DFT results

## monoclinic HfO2 [#14], native Hf interstitial, charge -1, spin 1/2, about C1 symmetry, nucleus: Hf with 7 O at 2.12 to 2.28 Å and 1 Hf at 2.65 Å, 2.65 Å from the atom with the most spin
DD-PBE0 on HSE06 geometries results
remark: hardly checked against measurements for such a metal; the orbital term is left out, and may be large; the isotropic part lacks core polarization
isotropic hyperfine coupling constant of ¹⁷⁷Hf: 69.1 MHz
b(¹⁷⁷Hf) in A∥ = a + 2b: 11.2 MHz